Simulation summary

- Ti5Ge3 on an InAs(001) substrate: r²SCAN interface energy 0.262 J m-2
- cubic NiAl(111) on top of trigonal CaSb2O6(10-11): r2SCAN+rVV10 with HSE06 band edges (remark: this method failed a lab check: a barrier's change between two metals on one substrate) n-SBH 0.437 eV, p-SBH 4.37 eV
- tetragonal SnO2(110) covered by orthorhombic Ni2Ge(101): r2SCAN+rVV10 minimum interfacial distance 1.82 angstrom, interfacial dipole shift -1.30 eV
- cubic Li2Te(111) covered by monoclinic Ta2Se3(10-1): r2SCAN+rVV10 (remark: this method failed a lab check: work of separation) ideal work of separation (W_sep) 0.309 J m-2
- rhombohedral InF3(01-12) covered by orthorhombic Ag3Sn(100): r2SCAN+rVV10 (remark: this method failed a lab check: work of separation) ideal work of separation (W_sep) 0.777 J m-2
- α-Ge3N4(10-10) covered by cubic SrF2(110): r2SCAN+rVV10 ideal work of separation (W_sep) 1.23 J m-2, minimum interfacial distance 1.77 angstrom, interfacial dipole shift -1.51 eV
- Nb3N2 in Immm, No. 71: r2SCAN+rVV10 work of adhesion W_ad on GaN(10−10) (r2SCAN+rVV10) 3.40 J m-2
- cubic Mg2Sn(110) covered by cubic SrCl2(110), fit 2: r2SCAN+rVV10 ideal work of separation (W_sep) 0.647 J m-2, minimum interfacial distance 2.67 angstrom, interfacial dipole shift -2.58 eV
- pyroxene-type BiGaO3(100) covered by tetragonal ZrO2(001), fit 2: r2SCAN+rVV10 ideal work of separation (W_sep) 1.92 J m-2, minimum interfacial distance 2.18 angstrom, interfacial dipole shift 2.09 eV
- amorphous SiO2/HfO2 with an oxide layer of 75% Cs and 25% Dy: r²SCAN (remark: a learned potential made the glass) additional thickness 3.56 angstrom, (E − E_crystalline oxide) per cation -1.26 eV
- monolayer PtSe2 on Cu(110): r2SCAN+rVV10 with HSE06 band edges (remark: this method failed a lab check: a barrier's change between two contacts, against spectra) n-SBH 0.880 eV, p-SBH 0.861 eV
- tetragonal Ta4N5(001) on top of cubic CaO(100): r2SCAN+rVV10 with HSE06 band edges (remark: this method failed a lab check: a barrier's change between two metals on one substrate) n-SBH 1.20 eV, p-SBH 4.11 eV